Simulation summary

a-SiO2 slab with 4.1 surface OH per nm², dicarbonyl(methylcyclopentadienyl)(nitrosyl)molybdenum adsorbed on a full inhibitor layer of bis(dimethylamino)dimethylsilane (bound by SiMe2(NMe2)2 + H* → SiC4H12N* + C2H7N; 2.1 per nm²), less one molecule per cell,, 1.45 nm² cell by transition-state theory on r2SCAN+rVV10 (remark: not checked against measurements; one patch of a glass that a learned potential made; the reference layer relaxed to a lower form; the slab has a lower form; with estimated vibrations) -> Arrhenius activation energy of molecular desorption (250 °C) 0.66 eV, log10 of the prefactor of molecular desorption in s⁻¹ (250 °C) 17.9, log10 of the rate constant of molecular desorption in s⁻¹ (150 °C) 10.0, log10 of the rate constant of molecular desorption in s⁻¹ (250 °C) 11.5, log10 of the rate constant of molecular desorption in s⁻¹ (350 °C) 12.5
bare ruthenium(0001), H2O adsorbed on a full inhibitor layer of 1,3-dimethylimidazol-2-ylidene (bound by IMe → C5H7N2* + ½ H2; 3.8 per nm²), 1.57 nm² cell by transition-state theory on rev-vdW-DF2//r2SCAN+rVV10 (remark: r2SCAN+rVV10 missed its lab check on layers' densities and losses; may be too slow, as its settled product isn't used) -> Arrhenius activation energy of molecular desorption (250 °C) 0.34 eV, log10 of the rate constant of molecular desorption in s⁻¹ (150 °C) 11.1, log10 of the rate constant of molecular desorption in s⁻¹ (250 °C) 11.9, log10 of the rate constant of molecular desorption in s⁻¹ (350 °C) 12.4, log10 of the rate constant of molecular desorption in s⁻¹ (450 °C) 12.8
clean (100) surface of TiN, MoO2Cl2 adsorbed on a full inhibitor layer of benzaldehyde (bound by benzaldehyde → benzaldehyde*; 2.2 per nm²), 1.78 nm² cell by transition-state theory on rev-vdW-DF2//r2SCAN+rVV10 (remark: not checked against measurements; its electronic state is in doubt; with estimated vibrations) -> Arrhenius activation energy of molecular desorption (400 °C) 1.32 eV, log10 of the rate constant of molecular desorption in s⁻¹ (250 °C) 6.4, log10 of the rate constant of molecular desorption in s⁻¹ (400 °C) 9.2, log10 of the rate constant of molecular desorption in s⁻¹ (550 °C) 11.0
a-HfO2 slab with 6.7 surface OH per nm², tetraisopropoxohafnium adsorbed on a full inhibitor layer of bis(dimethylamino)dimethylsilane (bound by SiMe2(NMe2)2 + H* → SiC4H12N* + C2H7N; 1.7 per nm²), 1.19 nm² cell by transition-state theory on rev-vdW-DF2//r2SCAN+rVV10 (remark: not checked against measurements; crowded by its periodic images; one patch of a glass that a learned potential made; with estimated vibrations) -> Arrhenius activation energy of molecular desorption (250 °C) 0.76 eV, log10 of the rate constant of molecular desorption in s⁻¹ (150 °C) 10.7, log10 of the rate constant of molecular desorption in s⁻¹ (250 °C) 12.5